formula; case; method; remark; G(TS1) − G(separated reactants) for Ge–F bond formation with H transfer at 25 °C [kJ/mol]
cleavage of the Ge–H bond in the SiGe cluster model Ge(SiH3)2F–H by HF in aqueous solution; 3 further explicit waters, etchant at 1 mol/L, associative path; LC-ωPBE-D3(BJ)/SMD//B3LYP-D4; "this method missed its lab check; in ωB97M-V/SMD it lies below a neighboring minimum, so is no barrier from that side"; 34.8